First-principles data

Task: estimate the HSE06 result for VTiCuS₄ (Pmma).
Answer: theoretical E_gap 0.27 eV

Task: estimate the HSE06 result for BaSr8In12Se15 (P31m).
Answer: theoretical E_gap 1.20 eV